DFT results

Calculations on the reaction Ge-Se + NH3 → Ge-NH2 + H-Se of one molecule with one Ge-Se bond in amorphous phase of GeSe$_{2}$ (one representative site, d(Ge–Se) = 2.4 Å, ∠Ge–Se–Ge = 101°, attacked Ge bound to 4 Se, leaving Se to 2 Ge) with rev-vdW-DF2 on r2SCAN+rVV10 geometries (remark: not checked against measurements; a learned potential made the glass) yield an energy of the molecule beside the bond before it reacts (relative to the free gas and the empty glass) of 0.31 eV.